First-principles data

rVV10 run on TaSn4S7Se3 in P3m1, Ga atom occupying a Sn lattice site (Ga_Sn) (site 3 of 4), substituted fraction x = 1/12 finished: substitution energy = 0.21 eV
GGA-PBEsol run on SrPdAgSi2 in I-4m2 finished: volume = 18.7 A^3/atom
GGA-PBEsol run on orthorhombic platinum silicide, Cu atom occupying a Pt lattice site (Cu_Pt), substituted fraction x = 1/16 finished: electronic density of states near the Fermi level (within about 0.4 eV) = 0.256 states/eV per atom
r²SCAN run on ScVAu4 in P4/mmm, (110) surface, 9.7 Å thick film finished: ⟨dNN⟩ = 2.801 angstrom, separation of the film's two opposite outermost atomic planes = 7.562 angstrom, min. internuclear distance = 2.760 angstrom
r²SCAN run on SrMg2PtGa in I4mm, (100) surface, 6.6 Å thick film finished: work function φ = 3.35 eV
HISS+SOC run on Pb2CdSnS4 in Pmm2, neutral Sn-on-Cd antisite defect (Sn_Cd), 32-site supercell finished: calculated E_LUMO − E_HOMO = 0.198 eV
GGA-PBEsol run on Ba2Cd in I4/mmm, (110) surface, 17.8 Å thick film finished: surface energy per unit area = 0.42 J m-2
HSE run on Sc2HfP2 in P4/mbm finished: electronic density of states near the Fermi level (within about 0.2 eV) = 0.607 states/eV per atom